formula & symmetry & system & theory & remark & result \\
\hline
amorphous In-Ga-Zn oxide (In:Ga:Zn = 3:1:1) & - & Ga atom (with a share of the trapped electrons; neighbours O at 1.83, 1.85 and 1.90 Å; nearest metal In at 2.64 Å; 2.47 Å from the defect) at an O vacancy holding one H (charge -1; as H on metal; the missing O was bonded to 2 In and 2 Zn; nearest metals Zn at 2.0 Å, In at 2.3 Å, In at 2.4 Å, Ga at 2.5 Å and Zn at 2.6 Å) & r2SCAN meta-GGA & not checked against measurements; a learned potential made the glass; it may ionize in a larger cell; metals trap two of the electrons, and in HSE06 such forms are almost never as stable as charge +1; without the cell's charged background, about 0.2 eV higher per unit of positive charge; with the core hole its sign may differ & initial-state Ga 1s binding-energy shift (relative to its element's mean in the defect-free film) -0.06 eV; initial-state Ga 1s binding-energy shift (relative to the same atom without the defect) -0.17 eV \\
reactant complex of the gas-phase ligand exchange Cu(iPr-amd) + BH3 → CuH + BH2N(C(CH3)(NCH(CH3)2))(CH(CH3)2) & - & singlet; iPr-amd: N,N'-diisopropylacetamidinate & r2SCAN-D4//ωB97X-D3(BJ) & not checked against measurements & enthalpy at 298 K relative to the separated reactants -169.4 kJ/mol \\
AlN(10-10), with one F on each top Al and one H on each top N & - & band of the antisymmetric Al-N stretch of NH bonded to three Al (mixed with the skeletal bend at NH bonded to three Al; skeletal bend at Al bonded to F and three N; 7 modes per cell), computational cell 0.9 nm² in area & r2SCAN+rVV10 & - & harmonic wavenumber (intensity-weighted mean) 656 cm-1; harmonic wavenumber with D in place of H 614 cm-1 \\
amorphous In-Ga-O with In:Ga = 3:1 & - & O atom (bonded to 2 In and 1 Ga; 2.55 Å from the defect) at interstitial H (charge -1; as a hydroxyl; nearest metals In at 2.6 Å, Ga at 2.8 Å, Ga at 2.8 Å, In at 2.9 Å and Ga at 3.0 Å) & LAK on r2SCAN geometries & such values missed their lab check; a learned potential made the glass; it may ionize in a larger cell; metals trap two of the electrons, and in HSE06 such forms are almost never as stable as charge +1 & quadrupole coupling C_Q of ¹⁷O -1.36 MHz \\
bare TiN(100) slab & - & tricarbonyl(2,3-dimethylbutadiene)ruthenium adsorbed on a full inhibitor layer of acetic acid (bound by AcOH → C2H3O2* + ½ H2; 5.6 per nm²), less one molecule per cell,, 1.78 nm² of surface per supercell & r2SCAN+rVV10 & not checked against measurements & molecular adsorption energy (negative if bound) -1.25 eV \\
(111) surface of iridium with 25% of its fcc hollows occupied by oxygen in a 2×2 superstructure & - & I atom (bonded to Hf, and to 2 Ir of the surface; one of 2 alike) of intact adsorbed HfI4, surface concentration Γ = 0.98 nm⁻² & r2SCAN on r2SCAN+rVV10 geometries & partly dissociated, with a bond stretched by over 18%; at best metastable, as a reacted form is lower; a bond of the surface opens & Bader charge of I (ground state) -0.12 e; Bader charge of I (with the core hole, counting its charge) 0.11 e; adsorbate's gain of Bader electrons with the core hole (which overstates the charge transfer) 0.83; range of the initial-state I 3d5/2 shifts over the like atoms (highest less lowest) 0.05 eV \\
the reaction cyclo[CH2CH2CH2CH2CH2CH]* → cyclo[CH2CH2CH2CH2CHCH]* + H* on Ru(10-11) & - & - & optB88-vdW//rev-vdW-DF2 & the same calculation in rev-vdW-DF2 missed its lab check & activation barrier from the adsorbed reactant 0.35 eV \\
HfO$_{2}$ (polar orthorhombic, No. 29) doped with Lu and Ta on 3.12% and 3.12% of the cation sites respectively & - & relaxed lattice parameters and positions (zero stress), one Hf$_{30}$LuTaO$_{64}$ SQS, no configurational averaging & r2SCAN+rVV10 & - & mean Bader charge of Lu 2.22 e; mean Bader charge of Hf 2.73 e; mean Bader charge of Ta 3.04 e; mean Bader charge of O -1.36 e \\
O vacancy with 2 N in place of 2 O beside it near the interface of amorphous Al$_{2}$O$_{3}$ on amorphous InGaZnO$_{4}$ & - & 5.1 angstroms inside the Al$_{2}$O$_{3}$ (amorphous) from interface 1 & HSE06 hybrid DFT & one site in one model; this method missed its lab check & isotropic N-14 hyperfine coupling of the atom with the most spin (charge state +4) 20.3 MHz \\
silicon nitride wet-etch step in which aqueous H$_{3}$O⁺ breaks the Si-N bond of the model cluster Si(OH)$_{3}$-NH$_{2}$ by acid hydrolysis & - & 2 additional explicit water molecules, 1 M etchant, associative mechanism & ωB97M-V/SMD//B3LYP-D4 & this method missed its lab check & electronic energy of the reactant complex relative to the separated reactants -85.4 kJ/mol; electronic energy of the first transition state relative to the separated reactants (Si-O forms) -77.5 kJ/mol; electronic energy of the intermediate relative to the separated reactants (adduct) -94.9 kJ/mol; electronic energy of the second transition state relative to the separated reactants (Si-N breaks and 4 H transfers) -50.6 kJ/mol; electronic energy of the product complex relative to the separated reactants -145.3 kJ/mol \\
cobalt disilicide & Fm-3m, no. 225 & free-standing [110] NW (diameter 1.63 nm), 63 atoms/cell, cell formula Co$_{21}$Si$_{42}$, 300 K, I ∥ wire axis & RPBE on rescaled r2SCAN geometries & not checked against measurements; the k-mesh may miscount a channel & ballistic conductance 15.4 G₀; ballistic conductance per cross-sectional area 0.555 ×10¹⁵ S/m²; ratio to the bulk's ballistic conductance per area 0.708; ratio to the bulk's conductivity (at the same constant relaxation time) 0.434 \\
amorphous Ga-Zn-O with Ga:Zn = 1:5 & - & Zn atom (bonded to 3 O and 1 H; to 4 O without the defect; 1.77 Å from the defect) at an O vacancy holding two H (charge +2; as one H on metal and a hydroxyl; the missing O was bonded to 4 Zn; nearest metals Zn at 2.1 Å, Zn at 2.2 Å, Zn at 2.3 Å, Zn at 2.8 Å and Zn at 3.7 Å) & r2SCAN meta-GGA & not checked against measurements; a learned potential made the glass; without the cell's charged background, about 0.2 eV higher per unit of positive charge; with the core hole its sign may differ & initial-state Zn 1s binding-energy shift (relative to its element's mean in the defect-free film) 1.05 eV; initial-state Zn 1s binding-energy shift (relative to the same atom without the defect) 0.82 eV \\
Al-site Co at the [1-10] symmetric tilt Σ3 (112) grain boundary in CsCl-type NiAl & - & 1 solute atom per 0.80 nm² & r2SCAN meta-GGA & not checked against measurements; may not be fully relaxed & Rice-Wang change in the work of separation per solute atom (negative if embrittling) (solute at its most stable site on either fracture surface) 0.25 eV; change in the work of separation per area (solute at its most stable site on either fracture surface) 0.05 J/m²; free-surface segregation energy from a substitutional site in bulk NiAl (negative if bound) (solute at its most stable site on either fracture surface) -0.04 eV \\
silicon-I & - & vacancy (Va$_{Si}$), charge +1, spin 1/2, about D2d symmetry, nucleus: Si with 4 Si at 2.35 to 2.39 Å, 3.9 Å from the atom with the most spin, mean of 8 alike & DD-PBE0 on HSE06 geometries & the ground state is unsure; may not be the lowest state of this charge; not fully relaxed; not the lowest state that a search found & net spin on the atom (in its Voronoi cell) 0.014 electrons \\
Et2Zn on a clean Mo(110) surface & - & coverage 0.89 per nm², reacted: split into ZnC2H5 (on Mo) and C2H5 (on Mo), 1 Zn-C bond opened & vdW-DF2 & the same calculation in r2SCAN+rVV10 missed its lab check; other products may be lower & reactive adsorption energy from the gas (negative if exothermic) -1.60 eV \\
single Zr atom on free-standing graphene with an N-doped divacancy (4 rim C atoms replaced by N) & - & - & r2SCAN+rVV10 & this method missed its lab check & binding energy (at its deepest site, against the free atom, positive if bound) 8.84 eV; energy relative to the free atom (at the transition state for passing through) -7.38 eV; energy relative to bulk Zr (at its deepest site) -2.88 eV; energy relative to bulk Zr (at the transition state for passing through) -1.43 eV; energy relative to an adatom on the pristine sheet (at its deepest site) -6.98 eV; energy relative to an adatom on the pristine sheet (at the transition state for passing through) -5.52 eV \\
S substituting for Al at the metastable form of the coincidence interface of Al-terminated θ-CuAl2(001) with Ta-terminated WC-type TaN(0001) & - & solute coverage 1 atom per 1.08 nm², 3:15 coincidence cell, 15° rotation, TaN strained 0.1% and -3.7% & r2SCAN meta-GGA & not checked against measurements; an idealized interface, with no sites tried inside the TaN; the clean interface may be only metastable & segregation energy from a substitutional site in bulk CuAl2 (negative if bound) (most stable site) -0.93 eV \\
a-Al$_{2}$O$_{3}$ slab with 7.2 surface OH per nm² & - & bis(ethylcyclopentadienyl)ruthenium adsorbed on a full inhibitor layer of acetylacetone (enol) (bound by Hacac + OH* → C5H7O2* + H2O; 3.6 per nm²), surface cell area 1.11 nm², p = 10 Pa & transition-state theory on HSE06-D3(BJ)//r2SCAN+rVV10 & not checked against measurements; crowded by its periodic images; one patch of a glass that a learned potential made; the slab has a lower form; with estimated vibrations & log10 of the equilibrium fractional coverage by the intact molecule, ignoring reactions (250 °C) -7.8 \\
Si in place of C close to the boundary between the SiO$_{2}$ film and the 4H-SiC(11-20) substrate & - & on the 4H-SiC side, 3.7 Å from interface 2, site with 4 Si nearest neighbors & HISS & one site in one model; a metastable level in HSE06; includes a wider rearrangement of the stack; not converged with the cell's size; the same calculation in HSE06 missed its lab check & transition level above valence band of 4H-SiC (+1/0) 1.17 eV \\
the gas-phase ion-pair formation e⁻ + AsHI → AsI⁺ + H⁻ + e⁻ & - & - & r2SCAN-D4//ωB97X-D3(BJ) & not checked against measurements & thermochemical threshold energy at 0 K 10.54 eV \\
SiCl$_{4}$(ads) on clean Pd(111) & - & coverage 0.95 per nm², reacted: split into SiCl3 (on Pd) and Cl (on Pd), 1 Si-Cl bond opened & r2SCAN+rVV10 & this method missed its lab check; other products may be lower & reactive adsorption energy from the gas (negative if exothermic) -2.38 eV \\
SiH$_{4}$ adsorbed on the clean InAs(110) surface & - & intact molecule, surface coverage 0.64 nm^-2 & r2SCAN+rVV10 & this method missed its lab check & adsorption energy (negative if bound) -0.33 eV \\
the gas-phase ion-pair formation e⁻ + VCl2 → VCl⁺ + Cl⁻ + e⁻ & - & - & B2GP-PLYP-D3(BJ)//ωB97X-D3(BJ) & not checked against measurements & thermochemical threshold energy at 0 K 8.65 eV \\
amorphous form of In$_{2}$O$_{3}$ & - & O atom (neighbours In at 2.04 Å (which has 5 O), In at 2.12 Å (6 O), In at 2.13 Å (5 O); 2.6 Å from the defect) at an O vacancy (charge +2; the missing O was bonded to 4 In; nearest metals In at 2.3 Å, In at 2.5 Å, In at 2.5 Å, In at 2.6 Å and In at 3.1 Å) & LAK with a full core hole on r2SCAN geometries & such values missed their lab check; a learned potential made the glass & shift of the onset of the O K-edge absorption (relative to the same atom without the defect) -0.40 eV; shift of the centroid of the O K-edge absorption (relative to the same atom without the defect) -0.21 eV \\
Si-N cleavage reaction in silicon nitride wet etching by aqueous HF$_{2}$⁻ (model cluster Si(NHSiH$_{3}$)F$_{2}$-NHSiH$_{3}$) & - & 3 additional explicit waters, etchant concentration 1 mol/L, associative mechanism, alternative to the lowest-energy path located & PBE0-D3(BJ)/SMD//B3LYP-D4 & this method missed its lab check; ωB97M-V's Si-N barriers are far below those from measured etch rates & Gibbs energy barrier at 25 °C (largest rise from the reactants or any minimum reached first) 34.5 kJ/mol \\
reaction Cu(iPr-amd)* → Cu(CH3CH(CH2)NC(CH3)NCH(CH3)CH3)* + H* on Al-terminated θ-CuAl2(001) precovered with 3.8 CH3 per nm² & - & 1.83 nm² cell, iPr-amd: N,N'-diisopropylacetamidinate & harmonic transition-state theory on RPBE//rev-vdW-DF2 & the surface itself rearranges; the layer rearranges into a lower form than its reference; the search may have missed a lower arrangement of the layer; may be too fast, as any rise to the separated fragments isn't counted & log10 of the forward rate constant in s⁻¹ (200 °C) -4.6; log10 of the forward rate constant in s⁻¹ (300 °C) -1.7; log10 of the forward rate constant in s⁻¹ (400 °C) 0.4 \\
PSG with a cation fraction P/(P + Si) of 1/9 (model Si$_{32}$P$_{4}$O$_{74}$) & - & reaction P=O + HF → P(F)-OH of one molecule with one P=O bond, at a representative 1.45 Å P=O bond, attack at the P of the PO₄ unit with bonds of 1.45, 1.55, 1.55 and 1.59 Å, double-bond O linked to 1 P & PBE0-D3(BJ) on r2SCAN+rVV10 geometries & the same calculation in r2SCAN+rVV10 missed its lab check on reaction energies; the glass is a bond-switching model & reaction energy (from the free gas and the empty glass, negative if favourable) 0.23 eV \\
SiH$_{4}$(ads) → SiH$_{3}$(ads) + H(ads) on Rh(111) at a Cl precoverage of 4.0 nm⁻² & - & slab area 1.01 × 10⁻¹⁴ cm² per cell & optB88-vdW//rev-vdW-DF2 & the same calculation in rev-vdW-DF2 missed its lab check on clean surfaces' barriers; an adsorbed state may be short-lived; it may split as it lands; no saddle was found on the path; further bonds break past the saddle & energy of the proposed path's top above the adsorbed reactant 0.07 eV \\
α-quartz SiO2 & P3221 & Ga on Si's site & r2SCAN meta-GGA & - & distance from the Ga atom to its nearest neighbour, O (charge 0) 1.77 Å; displacement of the Ga atom from the lattice site (charge 0) 0.28 Å; distance from the Ga atom to its nearest neighbour, O (charge -1) 1.81 Å; displacement of the Ga atom from the lattice site (charge -1) 0.11 Å \\
gas-phase dissociative electron attachment e⁻ + ZnMe(NiPr2) → ZnMe + NiPr2⁻ & - & - & ωB97M-V//ωB97X-D3(BJ) & not checked against measurements & thermochemical threshold energy at 0 K 2.37 eV \\
dissociative electron attachment to gas-phase SnI yielding I⁻ and Sn & - & - & PBE0-D3(BJ)//ωB97X-D3(BJ) & not checked against measurements; an atom's spin-orbit lowering may be too small & thermochemical threshold energy at 0 K -0.13 eV \\
an O vacancy with added NH near the interface of amorphous HfO2 on amorphous In2O3 & - & 0.6 Å into the amorphous In2O3 from interface 1 & HSE06 hybrid DFT & one site in one model; the passivant doesn't stay bonded at the defect & net spin moment (charge state +3) 1 μB; largest Hirshfeld spin of one atom, on N (charge state +3) 0.58 μB \\